crystal, symmetry, system, method, result
marcasite-type As₂Os, -, -, r2SCAN+rVV10, net magnetization 0.00 μB per atom
Sb₃Y₃Zr₂, "P6₃/mcm, no. 193", -, GGA-PBEsol, G 54 GPa; elastic modulus 134 GPa
Fe₅Ir₃, "Cmmm, no. 65", -, r²SCAN, calculated band-gap energy 0.00 eV
Ti4GaN2, Cmcm, -, r²SCAN, formation energy per atom -1.38 eV/atom
GeRa₄S₈Si, "Pmc2₁, no. 26", -, HSE, calculated band-gap energy 3.66 eV
FeGaMgO₄, "P4₁22, no. 91", -, r2SCAN+U, G 95 GPa; elastic modulus 245 GPa
trirutile NiO₆Ta₂, -, -, r²SCAN, bulk elastic modulus 210 GPa
Mn₂Na₄O₁₀Si₃, "C2/c, no. 15", -, r2SCAN+U, theoretical density 3.08 g/cm3; formation energy with respect to competing phases -1 meV atom⁻¹
(111) CoFe₂Si surface, "P4/nmm, no. 129", -, r²SCAN, work function φ 4.28 eV
GdIn₅Pt₂Sn₂, "I4/mmm, no. 139", -, r²SCAN, maximum on-site magnetic moment 7.15 μ_B; μ0M 0.00 T; Fermi-level spin polarization magnitude 0.00 %; energetic preference for ferromagnetism over the lowest-lying alternative ordering -17 meV per magnetic atom
AgNO₃, "R3̄c, no. 167", -, "HSE06 with spin-orbit coupling where it matters, at 300 K", conduction-band DOS effective mass from HSE06 2.88 m_e
Ge₁₆O₄₇SSr₁₆, "I4/mmm, no. 139", -, r²SCAN, largest principal effective mass of holes 2.78 m_e; energy separation between the highest and second-highest valence bands at the VBM k-point 0.00 eV; smallest energy separation to the next band among states near the valence band maximum 0.00 eV; magnitude of the exchange splitting of the valence band edge 0.00 eV
Ni₂O₄Si, "Fd3̄m, no. 227", "neutral vacant oxygen site (Va_O), O-rich regime", r²SCAN, formation energy E_f 5.40 eV
Pd3Zn, I4/mmm, -, r²SCAN, average volume per atom 14.5 A^3/atom
MgGa2SnAs4, I-42m, -, r²SCAN, average volume per atom 25.1 A^3/atom
chalcopyrite CuInTe₂, -, -, r²SCAN, elongation of the Wulff shape 1.14; Wulff shape flatness 1; dominant facet family's share of the equilibrium crystal shape (ECS) area 50 %; average surface energy of the equilibrium crystal shape 0.37 J/m2; energy of formation of a 5 nm nanocrystal -0.274 eV/atom; sphericity Ψ of the equilibrium particle shape 0.92